Calculated properties

| crystal | theory | density of electronic states g(E) within roughly 0.2 eV on either side of the Fermi level [states/eV per atom] |
|---|---|---|
| C16 RhZr2 | GGA-PBEsol | 1.363 |